1. electron-attachment-induced CO loss from gas-phase RhH(CO)3 giving RhH(CO)2⁻: B2GP-PLYP-D3(BJ)//ωB97X-D3(BJ) (remark: not checked against measurements) thermodynamic threshold energy at 0 K 0.19 eV
2. gas-phase negative ion formation via e⁻ + WHCl4 → WHCl3⁻ + Cl: ωB97M-V//ωB97X-D3(BJ) (remark: not checked against measurements) thermodynamic threshold energy at 0 K 0.87 eV
3. gas-phase dissociative ionization e⁻ + WCl5(OEt) → WCl5⁺ + OEt + 2 e⁻: PBE0-D3(BJ)//ωB97X-D3(BJ) (remark: not checked against measurements; a structure keeps a stray imaginary mode) thermodynamic threshold energy at 0 K 11.26 eV
4. gas-phase ion-pair formation e⁻ + Sn(vinyl)2 → Sn(vinyl)⁺ + C2H3⁻ + e⁻: B2GP-PLYP-D3(BJ)//ωB97X-D3(BJ) (remark: not checked against measurements) thermodynamic threshold energy at 0 K 8.91 eV
5. gas-phase dissociative ionization e⁻ + dmp → CH2NMe2 + C2H4⁺ + 2 e⁻, parent molecule: 3-dimethylaminopropyl radical: ωB97M-V//ωB97X-D3(BJ) (remark: not checked against measurements) thermodynamic threshold energy at 0 K 10.83 eV
6. electron-induced loss of a singly charged iodine cation from gas-phase MnI3 leaving neutral MnI2 and 2 free electrons: B2GP-PLYP-D3(BJ)//ωB97X-D3(BJ) (remark: not checked against measurements; includes a large, rough spin-orbit shift) thermodynamic threshold energy at 0 K 11.08 eV
7. the gas-phase dissociative electron attachment e⁻ + SiCl2Br → SiCl2⁻ + Br: ωB97M-V//ωB97X-D3(BJ) (remark: not checked against measurements) thermodynamic threshold energy at 0 K 0.86 eV
8. gas-phase negative ion formation via e⁻ + SeBr3 → SeBr2⁻ + Br: B2GP-PLYP-D3(BJ)//ωB97X-D3(BJ) (remark: not checked against measurements) thermodynamic threshold energy at 0 K -1.79 eV